DFT results

In the lab, Fe3Si (Fm-3m) shows a density of 7.191 g/cm³ (single crystal, 293 K). Calculations on Fe3Si (#221) with r2SCAN yield a density of 6.98 g/cm3, an E_coh per atom of 4.87 eV per atom and a D(E_F) of 0.482 per eV per atom. Experimentally, MnSe (Fm-3m) has a density of 5.59 g/cm³. Experimentally, MnSe (α, Fm-3m) has a cohesive energy of 697.5 kJ/mol (298 K, mass spectrometry). Calculations on gamma-MnSe with r²SCAN+rVV10 yield a density of 4.51 g/cm3, a signed distance to the hull of all other phases (positive above) of 28 meV atom⁻¹ and an E_coh per atom of 3.98 eV per atom. As measured, Al9O3N7 (27R, R-3m) has a density of 3.26 g/cm³ (calculated from lattice parameters). Calculations on Al9O3N7 (R3m) with r2SCAN yield a density of 3.38 g/cm3, a signed distance to the hull of all other phases (positive above) of 43 meV atom⁻¹ and an E_coh per atom of 5.94 eV per atom. With r2SCAN, we obtain for Ba2CoRuO6 (#12) a density of 6.63 g/cm3, a signed distance to the hull of all other phases (positive above) of -22 meV atom⁻¹ and an E_coh per atom of 5.31 eV per atom.